Simulation summary

crystal & space group & system & functional & remark & valence band maximum below the vacuum level [eV] \\
\hline
(11-20) Bi2SrO6 surface & #162 & slab thickness = 8.4 Å & GGA-PBEsol & - & 6.95 \\
manganese orthogermanate & - & thin film exposing the (010) face, ≈14 Å thick, Mn → Co substitution at the outermost Mn sites & HSE06 hybrid DFT & - & 5.71 \\
(100) titanium orthosilicate surface & #113 & slab thickness = 4.4 Å & HSE06 hybrid DFT & - & 9.19 \\
Hf2S3Se & #6 & 2D sheet, N = 2 layers & rVV10 & - & 6.12 \\
(110) TaNO surface & #109 & slab thickness = 9.7 Å & HSEsol+SOC & - & 7.08 \\
(010) Bi4S5Se surface & #12 & slab thickness = 6.1 Å & r2SCAN meta-GGA & - & 5.46 \\
BiIn2SbTe6 & Pm & sheet, 1 layer & r2SCAN+D3(BJ) & doubtful & 5.12 \\
Mg2Cd3S4Se & Imm2 & (100) surface, 8.2 Å film & r2SCAN meta-GGA & - & 6.40 \\
(010) InCdAgS3 surface & #8 & slab thickness = 8.1 Å & HSE06 hybrid DFT & - & 6.43 \\
(001) Cu2BaSe2 surface & #62 & slab thickness = 16.0 Å & HSE12s & - & 3.57 \\
TeSe2 & #166 & 2D sheet, 1L & MGGAC & - & 5.94 \\
(010) Al2Si2O7 surface & #12 & slab thickness = 8.1 Å & r2SCAN meta-GGA & - & 7.82 \\
AgBS2 & - & thin film exposing the (001) face, approximately 9 Å thick, indexed in the ordered unit cell, with O on the outermost S sites & GGA-PBEsol & - & 6.20 \\
(100) Hg4CdTe5 surface & #44 & slab thickness = 4.6 Å & GGA-PBEsol & - & 5.06 \\
InAl3As3Sb & R3m & (11-20) surface, 10.4 Å film & r2SCAN meta-GGA & - & 5.22 \\
VOBr2 & Immm & sheet, 3 layers & HSE06+D3(BJ) & doubtful: this k-mesh is coarse for a metal & 7.22 \\
Rb2TiBr4I2 & C2/m & (010) surface, 11.2 Å film & HSE06 hybrid DFT & - & 6.75 \\
(010) Zn2BaSb2 surface & #62 & slab thickness = 4.5 Å & HSE06 hybrid DFT & - & 4.28 \\
Mg2C3 & C2/m & (010) surface, 11.6 Å film & HSE06 hybrid DFT & - & 4.58 \\
(010) V2Ga2O7 surface & #12 & slab thickness = 12.8 Å & r2SCAN meta-GGA & - & 5.11 \\
(010) HfSr2Te4 surface & #55 & slab thickness = 13.1 Å & GGA-PBEsol & - & 4.47 \\
Sn3Zr2S5Se5 & #8 & 2D sheet, 1L & rVV10 & - & 6.11 \\
(001) PbTe2 surface & #58 & slab thickness = 9.5 Å & r2SCAN meta-GGA & - & 4.59 \\
(001) SnGe2 surface & #141 & 9.0-Å-thick slab passivated with hydrogen & HISS & doubtful: this k-mesh is coarse for a metal & 5.10 \\
(100) CaBaGe surface & #62 & slab thickness = 17.0 Å & HSE06 hybrid DFT & - & 3.76 \\
AcOH & F-43m & (110) surface, 6.2 Å film & GGA-PBEsol & - & 3.92 \\
(010) Li5NBr2 surface & #71 & slab thickness = 12.0 Å & optB88-vdW & - & 3.46 \\
cesium borohydride & - & thin film exposing the (001) face, approximately 14 Å thick, indexed in the ordered unit cell, with Cl on the outermost H sites & HSE06 hybrid DFT & - & 5.24 \\
Li5ReN4 & Pmmn & (010) surface, 6.7 Å film & MS-PBEl & - & 3.87 \\
(100) MnSr2TeO6 surface & #87 & slab thickness = 5.6 Å & GGA-PBEsol & not the ground state & 4.82 \\
Pb3Sn2Se2Te3 & C2/m & (100) surface, 6.4 Å film & SCAN+rVV10 & - & 4.59 \\
(10-10) SrBa2S3 surface & #164 & slab thickness = 7.6 Å & HSEsol & - & 5.42 \\